DFT results

Crystal; Space group; Case; Functional; Remark; Result
trigonal AlGeO3; P-31m, No. 162; F dopant on an O site; r2SCAN with HSE06 band edges; further charges may be stable; "(-1/+1) charge transition level above the VBM 3.30 eV; (-1/+1) charge transition level below the CBM 1.73 eV"
rutile HfO2; P42/mnm; C on O's site; DD-RSH-CAM; further charges may be stable; "(0/+4) charge transition level above the VBM 3.54 eV; (0/+4) charge transition level below the CBM 3.32 eV; (-1/0) charge transition level above the VBM 3.55 eV; (-1/0) charge transition level below the CBM 3.31 eV; (-2/-1) charge transition level above the VBM 4.21 eV; (-2/-1) charge transition level below the CBM 2.66 eV"
Cs5BiMo4O16; C2/c; Sn on Bi's site; HSE; -; "(-1/+1) charge transition level above the VBM 3.10 eV; (-1/+1) charge transition level below the CBM 1.77 eV"
Cd2SnGeP4; I-4; Li on Cd's site, site 2c at 0 0.5 0.25; r2SCAN with HSE06 band edges; -; "(-1/0) charge transition level above the VBM 0.03 eV; (-1/0) charge transition level below the CBM 1.37 eV"
perovskite lanthanum indate; -; F dopant on an O site, 4c lattice site at (0.46, 0.25, 0.61) in reduced coordinates; HSE; -; "(0/+1) charge transition level above the VBM 4.29 eV; (0/+1) charge transition level below the CBM 0.01 eV"
stannite-type GaZn2CuSe4; -; Mg dopant on a Cu site; r2SCAN with HSE06 band edges; -; "(0/+1) charge transition level above the VBM 1.78 eV; (0/+1) charge transition level below the CBM 0.02 eV"
orthorhombic BaP4Te2; Pnma, No. 62; Te-site vacancy, 4c lattice site at (0.44, 0.25, 0.44) in reduced coordinates; DD-RSH-CAM; -; "(0/+1) charge transition level above the VBM 0.23 eV; (0/+1) charge transition level below the CBM 1.49 eV; (-2/0) charge transition level above the VBM 1.41 eV; (-2/0) charge transition level below the CBM 0.31 eV"
tetragonal terbium phosphate (TbPO4); I41/amd, No. 141; Ca dopant on a Tb site; r2SCAN with HSE06 band edges; "further charges may be stable; 4f levels left out"; "(-1/0) charge transition level above the VBM 1.21 eV; (-1/0) charge transition level below the CBM 6.67 eV"